First-principles data

PBE gives RuV2NbO8 (space group Cm, No. 8) (+2.25% [001] uniaxial strain, lateral dimensions fixed) a magnetization M of 0.09 μ_B/atom.
PBE gives rhombohedral BiFeO3 (space group R3c) (at 3 GPa) a magnetization M of 0.00 μ_B/atom. As measured, BiFeO3 (perovskite) has a saturation moment per atom of 0.01 μB (in a saturating field, 5 K, weak ferromagnetism of canted antiferromagnet, epitaxial film, SQUID magnetometry).
vdW-DF-cx gives CuCo (space group R-3m, No. 166) a magnetization M of 0.75 μ_B/atom.
PBEsol predicts that NaMnSb (space group P4/nmm, No. 129) (+2% [110] uniaxial strain, lateral dimensions fixed) has a magnetization M of 0.00 μ_B/atom.
PBE predicts that Co3LaB (space group Pm-3m, No. 221) has a magnetization M of 0.11 μ_B/atom.
PBEsol predicts that MnFe2Ni3 (space group P2/m, No. 10) (-1.5% equibiaxial strain in (001)) has a magnetization M of 1.37 μ_B/atom.
r²SCAN gives Cs4Mn3NiF12 (space group R-3m, No. 166) a magnetization M of 0.35 μ_B/atom.
r2SCAN0 predicts that α′-NaV2O5 (initial space group Pmmn) has a magnetization M of 0.12 μ_B/atom.